Calculated properties

With r2SCAN, we obtain for BaBiO5N (#8) a volume of 16.6 Å³/atom.